DFT results

* amorphous In-Ga-Zn oxide (In:Ga:Zn = 2:1:1), O atom (bonded to 1 In, 1 Ga and 1 Zn; 2.46 Å from the defect) at interstitial H (charge -1; as H on metal; nearest metals In at 1.8 Å, In at 1.9 Å, Ga at 2.8 Å, In at 3.4 Å and Ga at 3.5 Å): r²SCAN (remark: not checked against measurements; a learned potential made the glass; usually not the lowest form at this charge; without the cell's charged background, about 0.2 eV higher per unit of positive charge; with the core hole its sign may differ) O 1s binding energy shift in the initial-state approximation, relative to the O mean in the pristine film -0.46 eV, O 1s BE shift (initial state only, same atom, defective minus pristine) -0.19 eV
* methylated silica glass (SiCOH) with three Si atoms for every two methyl groups (simulation cell Si27C18O45H54), reaction Si-CH3 + HF → Si-F + CH4 of one molecule with one Si-CH3 bond, at one 1.84 Å bond picked for a low product, with the attacked Si bonded to 3 O and 1 C, and the leaving C to 3 H and 1 Si at angles of 107°, 112° and 113° to the bond: r2SCAN on r2SCAN+rVV10 geometries (remark: not checked against measurements; the glass is a bond-switching model) energy of the pre-reaction complex relative to the gas-phase molecule and the bare glass -0.16 eV
* the aqueous equilibrium [Co(H2O)6]²⁺ + C10H12N2O8⁴⁻ ⇌ [Co(C10H12N2O8)(H2O)]²⁻ + 5 H2O, ligand, in any protonation state: ethylenediaminetetraacetate: ωB97M-V/SMD//B3LYP-D4 with 12 explicit outer waters (remark: this method missed its lab check; the method's mean absolute error on like measurements is 1.8 log units) base-10 logarithm of the binding constant K at 25 °C 33.8, ΔG° of reaction at 25 °C -193.1 kJ/mol
* NF3 adsorbate on hydroxylated hexagonal wurtzite ZnO(10-10) with surface densities of 3.0 nm⁻² terminal OH, 3.0 nm⁻² bridging OH and 3.0 nm⁻² H2O, coverage 0.75 per nm², reacted: split into NO (with O from the surface, unbound), 2 × F (unbound) and F (on Zn), 3 F-N bonds opened: HSE06-D3//r2SCAN+rVV10 (remark: not checked against measurements; other products may be lower) adsorption energy with surface reaction, referenced to the gas-phase molecule (exothermic negative) -3.50 eV
* alpha-SnO, point defect Zn_Sn: HSE06 (remark: this method missed its lab check) only thermodynamically stable charge state 0.00 e
* c-Si, S_Si-O_i pair, charge 0, atom: S with 3 Si at 2.20 to 2.65 Å and 1 O at 2.65 Å, part of the defect: PBEsol ΔSCF on r2SCAN geometries (remark: such values missed their lab check, which had only other elements; one k-point can split like atoms by about 0.3 eV; less sure, as charge may have moved towards the hole) S 2p core-level shift with respect to S_Si in the 0 charge state -0.79 eV
* gas-phase dissociative electron attachment e⁻ + PH2Ph → PHPh + H⁻: CCSD(T)//ωB97X-D3(BJ) (remark: not checked against measurements) thermochemical reaction threshold ΔE(0 K) 2.53 eV
* the gas-phase dissociation AlOF2⁺ → AlOF + F⁺: ωB97M-V//ωB97X-D3(BJ) (remark: not checked against measurements) dissociation energy at 0 K 10.36 eV
* CH3C(C)CH(a) → CH3CC(a) + CH(a) at the Si-terminated TaSi2(10-12) surface: harmonic transition-state theory on optB88-vdW//rev-vdW-DF2 (remark: the same calculation in rev-vdW-DF2 missed its lab check on barriers) log10 kf(200 °C) in s⁻¹ -4.5, log10 kf(300 °C) in s⁻¹ -1.5, log10 kf(400 °C) in s⁻¹ 0.7, log10 of the backward rate constant in site⁻¹ s⁻¹ at 300 °C and unit coverages 1.3
* an isolated pair of neutral B and Ta atoms, lowest electronic state found, head-on collision, by centre-of-mass energy: scalar-relativistic CCSD(T) (remark: not checked against measurements; lacks spin-orbit coupling, which matters here) r_min at 30 eV 1.055 Å, r_min at 100 eV 0.819 Å, r_min at 300 eV 0.611 Å
* conversion of gaseous Ta((CH3)3CN)(N(CH3)2)3 and N2H4 into gaseous Ta((CH3)3CNH)(N(CH3)2)3(NH2NH) via addition: transition-state theory with Eckart tunneling on ωB97M-V//ωB97X-D3(BJ) (remark: not checked against measurements; may be far slower at low pressure) common logarithm of the limiting high-pressure reaction probability per collision at 100 °C -12.1, common logarithm of the limiting high-pressure reaction probability per collision at 200 °C -10.8, common logarithm of the limiting high-pressure reaction probability per collision at 300 °C -9.9, common logarithm of the limiting high-pressure reaction probability per collision at 400 °C -9.2
* the gas-phase dissociative electron attachment e⁻ + SiCl(SH) → SiCl + SH⁻: PBE0-D3(BJ)//ωB97X-D3(BJ) (remark: not checked against measurements) thermochemical reaction threshold ΔE(0 K) 1.44 eV
* cubic BAs, point defect v_B, net spin 3 μB at charge 0 and 2 μB at charge -1: HISS (remark: the spin is unsure; such values missed their lab check) FWHM at 0 K of the luminescence from hole capture by a centre of charge -1 0.15 eV
* gaseous Sc(MeCp)2⁺, singlet, cation of: bis(methylcyclopentadienyl)scandium: ωB97X-D3(BJ) Hirshfeld charge q(Sc) 0.66 e, Hirshfeld charge on each methylcyclopentadienyl ligand 0.17 e
* bare W(110) surface, (cyclopentadienyl)tris(dimethylamido)hafnium adsorbed on a full inhibitor layer of benzenethiol (bound by PhSH → C6H5* + S* + ½ H2; 2.0 per nm²), 1.48 nm² cell: transition-state theory on rev-vdW-DF2//r2SCAN+rVV10 (remark: not checked against measurements; with estimated vibrations) Arrhenius activation energy Ea,des for desorption of the intact molecule, T = 250 °C 0.78 eV, log10 of the rate coefficient for molecular desorption in s⁻¹ at 150 °C 9.8, log10 of the rate coefficient for molecular desorption in s⁻¹ at 250 °C 11.6, log10 of the rate coefficient for molecular desorption in s⁻¹ at 350 °C 12.8
* Mo_n (n = 2) on an α-cristobalite SiO2(101) slab carrying 4.9 surface Si-CH3 units per nm², lowest form found, unreacted with the surface: PBEsol (remark: the same calculation in r2SCAN+rVV10 missed its lab check; rests on an intact structure that is metastable against reacting with the surface) energy gain per atom on clustering of isolated adatoms (positive if clustering is favorable) 2.34 eV, E_(N−1) + E1 − EN (adsorbed clusters and isolated adatom) 4.69 eV, formation energy per atom with respect to bulk metal 4.65 eV, Eb/n relative to isolated gas-phase atoms (positive = bound) 2.47 eV
* dissociative electron capture by gaseous AlH2(OSiH3) to give AlH(OSiH3) + H⁻: B2GP-PLYP-D3(BJ)//ωB97X-D3(BJ) (remark: not checked against measurements) thermochemical reaction threshold ΔE(0 K) 2.99 eV
* the reaction C2* → 2 C* on Al/Ir-terminated IrAl(110): harmonic transition-state theory on rev-vdW-DF2 (remark: this method missed its lab check on barriers; the surface itself rearranges; only an estimate, as no saddle converged) log10 kf(200 °C) in s⁻¹ -10.6, log10 kf(300 °C) in s⁻¹ -6.5, log10 kf(400 °C) in s⁻¹ -3.5, log10 of the backward rate constant in site⁻¹ s⁻¹ at 300 °C and unit coverages 5.0
* solid Ni(C12H28NP2SeTe)2 (C12H28NP2SeTe has SMILES CC(C)P(=[Se])(N=P([Te-])(C(C)C)C(C)C)C(C)C), molecular crystal, space group P-1, 1 formula unit per primitive cell: rev-vdW-DF2 average Ni–Se bond length 2.349 Å, average Ni–Te bond length 2.496 Å, shortest intermolecular H···H distance 2.13 Å, shortest intermolecular C···H distance 2.85 Å, shortest intermolecular Te···H distance 3.10 Å
* near-interfacial V_O in an amorphous HfO2/In2O3 bilayer, both layers amorphous, 2.6 Å into the amorphous In2O3 from interface 2, total charge +1, reaction: H in the O vacancy → the vacancy + H on a nearby anion: r²SCAN (remark: one path at one site in one model; may include a change elsewhere in the stack; not checked against measurements) activation barrier in the forward direction 1.22 eV
* vacant O site near the interface of SiO2 on both polar faces of GaN, 3.6 Å into the amorphous SiO2 from interface 1, the Ga face, (0001), of GaN against SiO2, at a site bonded to 2 Si, Fermi level at the VBM of GaN, against O2 molecules: HSE06 (remark: one site in one model; a nearby site is lower; a lower state of another sort isn't counted; not checked against measurements) E_form(q = +1) 3.85 eV
* GaAs [F-43m], S_As at the As core of the perfect 60° dislocation, Burgers vector 1/2⟨110⟩, line along ⟨110⟩, glide plane (111), core structure: glide set, with a 5/7 ring and a single period, one defect per 16.0 Å of line: HSE06 on r2SCAN geometries (remark: the same calculation in r2SCAN missed its lab check in Si; includes the potential of a charged line, which depends on the cell) dislocation binding energy of the defect with charge +1, positive if attractive 0.61 eV
* bare Ru(0001), Mo atom (in C12H10Mo; bonded to 10 C, and to 2 Ru of the surface) of reacted Mo(C6H6)2 (split into C12H10Mo (on Ru) and 2 × H (on Ru)), coverage 0.99 per nm²: r2SCAN ΔSCF on r2SCAN+rVV10 geometries (remark: its lab check passed, but had no case like this; its calibration, in a metal, may not carry over; other products may be lower; less sure for a transition metal in a compound) Fermi-referenced Mo 3d5/2 XPS binding energy calibrated to a single measured peak 227.93 eV
* the aqueous cleavage of the Si-N bond of SiF3-N(SiH3)2 (a cluster model of silicon nitride) by H2SO4, 3 further explicit waters, etchant at 1 mol/L, its parts already together, associative path: PBE0-D3(BJ)/SMD//B3LYP-D4 (remark: this method missed its lab check; ωB97M-V's Si-N barriers are far below those from measured etch rates) largest free energy barrier at 25 °C measured from the reactants or any preceding minimum 53.7 kJ/mol, log10 of the reaction rate per bond in 1/s from the Eyring equation at 25 °C with the preassociated etchant complex at 1 M 3.4
* SiH2Cl2(a) → SiH2Cl(a) + Cl(a) on the Ir(111) facet: optB88-vdW//rev-vdW-DF2 (remark: the same calculation in rev-vdW-DF2 missed its lab check; it probably has a faster way to split; only an estimate, as no saddle converged; a reactant or product has no intact minimum) ETS relative to the gas-phase reactant -0.38 eV
* the gas-phase ion-pair formation e⁻ + GaCl(AsH3) → GaCl⁻ + AsH3⁺ + e⁻: r2SCAN-D4//ωB97X-D3(BJ) (remark: not checked against measurements) thermochemical reaction threshold ΔE(0 K) 9.51 eV
* dissociation of WOCl4 into WCl4 and O in the gas phase: PBE0-D3(BJ)//ωB97X-D3(BJ) (remark: not checked against measurements) BDE(0 K) 5.93 eV
* regular As-As bond with added 2 H near the interface of Al2O3 on As-terminated In0.5Ga0.5As(001), 1.2 Å into the In0.5Ga0.5As from interface 1, the upper As-terminated (001) face of In0.5Ga0.5As against Al2O3: r²SCAN (remark: one site in one model; includes a wider rearrangement of the stack; not checked against measurements) energy change upon passivation, with atoms supplied by or released as H2 molecules and the Fermi energy at the center of the In0.5Ga0.5As bandgap (negative when exothermic) 0.14 eV
* R3m-phase InGaZnO4 doped on the In site at Hf/(Hf + In) = 25 at.% (3.1×10²¹ Hf atoms/cm³), crystal with Ga and Zn in separate layers, periodic array of neutral dopants, at the undoped r2SCAN lattice, no spin-orbit coupling: r²SCAN (remark: not checked against measurements) electron–dopant coupling strength (RMS matrix element × cell volume, Δk = 1.12 Å⁻¹, 2.69 eV from the CB edge) 21 eV Å³
* polar orthorhombic (Pca21) ZrO2 with Si on 6.25% of the cation sites, with the dopants filling adjacent cation planes in turn, normal to the polar phase's c axis, stress-free, Zr30Si2O64 cell, lowest unconstrained path found for polarization reversal in 32 formula units: HSE06 on r2SCAN+rVV10 geometries (remark: not checked against measurements; the path passes a structure below both polar states) ferroelectric switching barrier 0.4 meV per formula unit
* an isolated pair of neutral Nb and Lu atoms, lowest electronic state found, head-on collision, by centre-of-mass energy: scalar-relativistic MP2 (remark: not checked against measurements; far from CCSD(T), as second order isn't enough) r_min at 10 eV 1.580 Å
* hexagonal Laves phase LuOs2, (10-10) top surface, current along [-12-10], single crystal with fully diffuse surfaces: r2SCAN + a Boltzmann size-effect model (remark: not checked against measurements; its bulk resistivity comes from a calculation that missed its lab check; the mean free path is too short for Boltzmann transport to be reliable) 295 K resistivity of a 5 nm-thick film 132 uOhm cm, 295 K resistivity of a 10 nm-thick film 124 uOhm cm, 295 K resistivity of a 20 nm-thick film 120 uOhm cm